Ti2Ir2SiGe (Pmn2_1, orthorhombic) / r2SCAN+D3(BJ) / density of states within about 0.4 eV of the Fermi level 0.627 states/eV per atom